DFT results

Q: What does r2SCAN meta-GGA give for NaBaVO4 (P3m1)?
A: The net spin moment is 0.00 μ_B/atom.

Task: estimate the DFT-LDA result for Ge2Cr2O5 (P-3m1).
Answer: net spin moment 0.52 μ_B/atom

Task: estimate the DFT (PBE) result for FeRhNi2 (Fm-3m) (on the lattice of FeCoNi2) (remark: doubtful: the run may have ended in a false, metastable or unconverged electronic or spin state).
Answer: net spin moment 0.00 μ_B/atom

Task: estimate the DFT (PBE) result for RuCo3Si4 (R3).
Answer: net spin moment 0.12 μ_B/atom

Task: estimate the DFT (PBE) result for Heusler MnNi2Ge (Fm-3m) (-3% uniaxial strain along [001]).
Answer: net spin moment 0.95 μ_B/atom

Task: estimate the WC result for PdNi (R-3m) ((0001) in-plane biaxial strain of +1%).
Answer: net spin moment 0.53 μ_B/atom

Task: estimate the mBJ result for LiVF3 (R-3) ((0001) in-plane biaxial strain of +1%).
Answer: net spin moment 0.00 μ_B/atom

Q: What does r2SCAN meta-GGA give for TaNiSi (F-43m) (lattice parameters set to VNiSi values)?
A: The net spin moment is 0.00 μ_B/atom.